Simulation summary

Pt2Pd2Sn, (100) film, about 9 Å thick ({100} on the underlying tetragonal axes), with Co for the outermost Pd; r2SCAN; WF 4.65 eV
trigonal AlIn2N3(10-10) surface [P-3m1], film 5.4 angstroms in thickness; PBEsol; WF 5.06 eV
monoclinic Hf4S(001) surface [P2/c], film 5.7 angstroms in thickness; LDA; WF 3.57 eV
SrRhNiSb2 [P4/nmm], (100) surface, 6.7 Å film; PBEsol; WF 3.86 eV